With DFT-PBE, we obtain for In3Al2P3Sb2 (space group Cm) an average volume per atom of 27.9 A^3/atom.

Calculations on SnMgSTe (space group R3m) with DFT (LDA) yield an average volume per atom of 24.0 A^3/atom.

With PW91, we obtain for SnS2 (001) (space group Fd-3m) (7.9-Å-thick slab) (remark: doubtful: it includes the strain energy of another functional's geometry) a surface formation energy of 0.29 J m-2.

With DFT-PBEsol, we obtain for SnCa4Sr2GeO2 (space group Cmmm) a formation enthalpy of -1.60 eV per atom.

With DFT-PBEsol, we obtain for neutral interstitial Cu (Cu_{i}) in diamond cubic Si (supercell of 32 atoms) a largest atomic shift in the host crystal of 0.070 Å.

Calculations on a neutral Si-on-Mo antisite defect (SiMo) in MoGeSi (space group I4mm) (supercell of 27 atoms) with DFT-PBEsol yield a mean outward NN displacement Δr around the defect of 0.042 Å and a largest atomic shift in the host crystal of 0.059 Å.

With PBE+D3(BJ), we obtain for a 2D slab of TaBiSe4 (space group Cm) (1-layer) a computed VBM–CBM gap of 0.00 eV.

With DFT-PBE, we obtain for a neutral Ba monovacancy (VBa) in rhombohedral TiBaO3 ((0001)-oriented, in-plane biaxial strain of -1.6%, supercell size 35 atoms) a total spin moment per cell of 2 μB and a largest on-site spin moment of 0.114 μB.

With DFT (r2SCAN), we obtain for VTaN2 (100) (space group Imm2) (5.7-Å-thick slab) a workfunction of 4.38 eV.

Calculations on a neutral Zn monovacancy (VZn) (site 2 of 3) in AlInZn3O6 (space group R3m) (supercell of 33 atoms) with DFT-PBEsol yield a mean outward NN displacement Δr around the defect of 0.255 Å and a largest atomic shift in the host crystal of 0.316 Å.

With vdW-DF-C09, we obtain for GeSi2C2Sn (010) (space group Cm) (5.1-Å-thick slab) a workfunction of 4.94 eV.

With DFT-PBEsol, we obtain for Bi substituting for Se (BiSe) (site 3 of 5) in a sheet of Sn3SSe5 (1 in every 15 substituted) a lattice parameter along the a axis of 3.779 Å, a b lattice parameter of 19.66 Å, a vertical distance between the top and bottom atoms of 3.657 Å, an average nearest-neighbor distance at the 3-coordinate dopant site of 2.968 Å and a ΔA_atom/A_atom of 0.023 %.

With MACE-MPA-0 (machine-learned potential), we obtain for IrMgSr3O6 (space group R-3c) a formation enthalpy of -2.41 eV per atom.

Calculations on HgLiP (space group R3m) (+3% biaxial strain in the (111) plane) with DFT (r2SCAN) yield a computed HOMO-LUMO gap of 0.078 eV.

Calculations on the (100) surface of Sr2TiSnO6 (space group I4/m) (5.6 Å film) with PET-OMat-S+D3(BJ) (machine-learned potential) yield a surface formation energy of 1.13 J m-2.

With HSE06@PBE, we obtain for Ge3Si3N8 (space group C2) a computed largest E_g near the Fermi energy of 4.083 eV and a computed HOMO-LUMO gap of 4.083 eV.

In the lab, RuSe2 (Pa-3) shows a = 5.92 Å (C2 (pyrite type)). With DFT (r2SCAN), we obtain for cubic RuSe2 a lattice parameter along the a axis of 5.971 Å.

With DFT-PBE, we obtain for a neutral Na monovacancy (VNa) (site 2 of 4) in CuAuNa6O4 (space group Cmmm) (supercell of 48 atoms) a mean outward NN displacement Δr around the defect of 0.137 Å and a largest atomic shift in the host crystal of 0.467 Å.

With WC, we obtain for C substituting for N (CN) in SnCu4N4 (space group P-43m) (25% C-doped) an electronic DOS in a window of about ±0.4 eV centered on the Fermi energy of 0.617 states/eV per atom.

Calculations on GeSi5 (space group P21/m) with PET-MAD-S 1.6 (machine-learned potential) yield an average volume per atom of 20.6 A^3/atom.

With DFT (LDA), we obtain for PdTeSe (001) (space group C2/m) (17.3-Å-thick slab) a workfunction of 5.00 eV.

Calculations on a 2D slab of rhombohedral Bi2Se3 (space group R-3m) (3 monolayers) with PBE+D3(BJ) yield an IP of 5.50 eV.

Calculations on a sheet of Bi2Te3 (space group R-3m) (2 layers) with PBE+D3(BJ) yield a mean nearest-neighbour (NN) spacing of 3.093 Å, a vertical distance between the top and bottom atoms of 17.71 Å and an average spacing between neighboring layers of 10.16 Å.

Calculations on Al3NPAs (11-20) (space group P3m1) (5.5-Å-thick slab) with DFT-PBEsol yield an E_vac − E_CBM of 4.66 eV.